{"formula": "cubic BaFeO3", "sg": "Pm-3m, cubic", "xc": "phonons alone in PBEsol, with the spins held in order, at 300 K", "mean free path of conduction electrons at 300 K limited by lattice vibrations alone [nm]": 2.2, "electron-phonon resistivity ρe-ph at T = 300 K [uOhm cm]": 84.36}
{"formula": "NiMn2Se4", "sg": "Fd-3m", "xc": "phonons alone in PBEsol, with the spins held in order, at 300 K", "remark": "relaxed again to a volume 12% smaller than its try's", "mean free path of conduction electrons at 300 K limited by lattice vibrations alone [nm]": 5.2, "electron-phonon resistivity ρe-ph at T = 300 K [uOhm cm]": 52.53}